{"formula": "cubic Hf3Ni3Sb4", "sg": "I-43d", "xc": "HSE06", "calculated band gap [eV]": 0.78}